First-principles data

Zr2Ti5NbCo2 (P4/mbm) by r2SCAN → Drude plasma energy ħΩ_p 3.00 eV, rms band velocity at the Fermi level 2.31 ×10⁵ m/s, bulk resistivity × electron mean free path 14.4 ×10⁻¹⁶ Ω m², minimum plasma frequency 1.83 eV, plasma frequency along the direction where it is highest 4.50 eV, product of resistivity and electron mean free path along the most favourable axis 7.33 ×10⁻¹⁶ Ω m²
YIr2Al10 (Cmcm, #63) by r2SCAN → Drude plasma energy ħΩ_p 2.70 eV, rms band velocity at the Fermi level 3.84 ×10⁵ m/s, bulk resistivity × electron mean free path 28.3 ×10⁻¹⁶ Ω m², minimum plasma frequency 2.37 eV, plasma frequency along the direction where it is highest 2.93 eV, product of resistivity and electron mean free path along the most favourable axis 23.1 ×10⁻¹⁶ Ω m²